Calculated properties

We ran PET-OMAD-S (machine-learned potential) on cubic AgSn2 (Fm-3m, #225) (-0.8% (111) biaxial strain) and found that its lowest zone-center optical phonon frequency (negative if imaginary) is 92.35 1/cm.
When tetragonal ScHfSn (P4/nmm, #129) is calculated with PET-OMat-S (machine-learned potential), the lowest zone-center optical phonon frequency (negative if imaginary) is 84.49 1/cm.
When orthorhombic Ru2Pt (Immm, #71) is calculated with MACE-MPA-0 (machine-learned potential), the lowest zone-center optical phonon frequency (negative if imaginary) is 114.3 1/cm.
When tetragonal Ba2HfSe4 (I4/mmm, #139) is calculated with GGA-PBEsol, the lowest zone-center optical phonon frequency (negative if imaginary) is 11.80 1/cm.
We ran HSE on orthorhombic TiNi2 (Cmcm, #63) (uniaxial strain ε = +2% along [010]) and found that its lowest zone-center optical phonon frequency (negative if imaginary) is 83.65 1/cm.
We ran HSE06+D3 on tetragonal CO2 (P4_2/mnm, #136) and found that its lowest zone-center optical phonon frequency (negative if imaginary) is 88.22 1/cm.
We ran HSE on orthorhombic Sc2Co4BCSi2 (Amm2, #38) and found that its lowest zone-center optical phonon frequency (negative if imaginary) is 137.3 1/cm.
When LaSbS2F2 (Pmn21) is calculated with rVV10, the lowest zone-center optical phonon frequency (negative if imaginary) is -39.34 1/cm.
When tetragonal ordered K0.5Na0.5SnBi (P4mm, #99) is calculated with PET-MAD-S 1.6 (machine-learned potential), the lowest zone-center optical phonon frequency (negative if imaginary) is 32.42 1/cm.
We ran GGA-PBEsol on rhombohedral Ba2Cd3Ag (R-3m, #166) and found that its lowest zone-center optical phonon frequency (negative if imaginary) is 55.33 1/cm.
When tetragonal FeS (P4/nmm, #129) (uniaxial strain ε = -1% along [100]) is calculated with r2SCAN+D3(BJ), the lowest zone-center optical phonon frequency (negative if imaginary) is 261.7 1/cm.
When hexagonal TaNiAs (P-62m, #189) is calculated with MACE-MPA-0 (machine-learned potential), the lowest zone-center optical phonon frequency (negative if imaginary) is 71.92 1/cm.
When trigonal HfPtS4 (P-3m1, #164) (+2% (0001) biaxial strain) is calculated with r2SCAN+D3(BJ), the lowest zone-center optical phonon frequency (negative if imaginary) is 27.48 1/cm.
We ran GGA-PBEsol on tetragonal CaNiZnAl2 (I4mm, #107) and found that its lowest zone-center optical phonon frequency (negative if imaginary) is 125.5 1/cm.
When orthorhombic SrPdH4 (Immm, #71) ([001]–[100] shear strain: +4.5%) is calculated with vdW-DF2, the lowest zone-center optical phonon frequency (negative if imaginary) is 90.52 1/cm.
When monoclinic In6BiSbTe4 (C2/m, #12) is calculated with GGA-PBEsol, the lowest zone-center optical phonon frequency (negative if imaginary) is 30.30 1/cm.
When ZrHfNbN3 (P3m1) (-2.25% biaxial strain in the (0001) plane, other dimensions held) is calculated with r²SCAN, the lowest zone-center optical phonon frequency (negative if imaginary) is 130.6 1/cm.
We ran MACE-MPA-0+D3(BJ) (machine-learned potential) on monoclinic ordered Zr0.5Ti0.5Se2Br2 (C2, #5) (using the ZrTiS4Br4 cell parameters) and found that its lowest zone-center optical phonon frequency (negative if imaginary) is 57.27 1/cm.
When rhombohedral ordered Sc0.6Al0.4N (R-3m, #166) (+2% (0001) biaxial strain) is calculated with CHGNet 0.3.0+D3(BJ) (machine-learned potential), the lowest zone-center optical phonon frequency (negative if imaginary) is 101.0 1/cm.
We ran GGA-PBEsol on beta-TaNO (-0.8% (010) biaxial strain) and found that its lowest zone-center optical phonon frequency (negative if imaginary) is 131.0 1/cm, its average high-frequency dielectric constant is 8.915 and its mean long-wavelength refractive index is 2.986.
When tetragonal LaGaO2S (P4mm, #99) is calculated with SevenNet-l3i5+D3(BJ) (machine-learned potential), the lowest zone-center optical phonon frequency (negative if imaginary) is 118.8 1/cm.
We ran EAM (force field) on rhombohedral CoPt3 (R-3m, #166) and found that its lowest zone-center optical phonon frequency (negative if imaginary) is 56.51 1/cm.
When rhombohedral KN3 (R-3m, #166) is calculated with HSEsol, the lowest zone-center optical phonon frequency (negative if imaginary) is 129.5 1/cm.
We ran GGA-PBEsol on tetragonal Hf5Pt3 (P-4m2, #115) (uniaxial strain ε = +3% along [001]) and found that its lowest zone-center optical phonon frequency (negative if imaginary) is 62.26 1/cm.
When tetragonal LiPd5As (P4/mmm, #123) is calculated with HSE, the lowest zone-center optical phonon frequency (negative if imaginary) is 83.28 1/cm.
When F (R-3m) (at 1.5 GPa) is calculated with r2SCAN+D3(BJ), the lowest zone-center optical phonon frequency (negative if imaginary) is -29.19 1/cm.
We ran r²SCAN on orthorhombic MoPt3 (Pmmn, #59) (-0.8% (100) biaxial strain) and found that its lowest zone-center optical phonon frequency (negative if imaginary) is 88.49 1/cm.
We ran HSE03+SOC on tetragonal Ta2Mn (I4/mmm, #139) and found that its lowest zone-center optical phonon frequency (negative if imaginary) is 149.7 1/cm.
We ran GGA-PBEsol on tetragonal Rb2GaF5 (P4/mmm, #123) (using the K2GaF5 cell parameters) and found that its lowest zone-center optical phonon frequency (negative if imaginary) is 69.89 1/cm, its average high-frequency dielectric constant is 2.105, its mean long-wavelength refractive index is 1.451 and its ne − no is 0.035.
We ran PET-OMat-S+D3(BJ) (machine-learned potential) on monoclinic LiYCl4 (C2/m, #12) (uniaxial strain ε = +1% along [010]) and found that its lowest zone-center optical phonon frequency (negative if imaginary) is 73.36 1/cm.
When GaAl2B2P5 (R3m) is calculated with PET-OMat-S (machine-learned potential), the lowest zone-center optical phonon frequency (negative if imaginary) is 70.39 1/cm.
We ran GGA-PBEsol on cubic NaLiSe (F-43m, #216) and found that its lowest zone-center optical phonon frequency (negative if imaginary) is 195.5 1/cm, its average high-frequency dielectric constant is 4.132, its mean long-wavelength refractive index is 2.033 and its ne − no is 0.000.